Compound; Case; Theory; Remark; O 1s BE shift (initial state only) vs. mean O BE of the defect-free film [eV]; O 1s binding energy shift without final-state effects, relative to the same atom in the absence of the defect [eV]
InGaZnO4 quenched into the amorphous state at 3 K ps⁻¹; "O atom (bonded to 2 Ga and 2 Zn; 3.45 Å from the defect) at interstitial H (charge -1; as a hydroxyl; nearest metals Ga at 2.6 Å, Ga at 2.6 Å, Zn at 3.1 Å, Zn at 3.1 Å and Zn at 3.2 Å)"; DFT-r2SCAN; "not checked against measurements; a learned potential made the glass; metals trap two of the electrons, and in HSE06 such forms are almost never as stable as charge +1; includes a lasting rearrangement of the glass; without the cell's charged background, about 0.2 eV higher per unit of positive charge; with the core hole its sign may differ"; 0.95; 0.11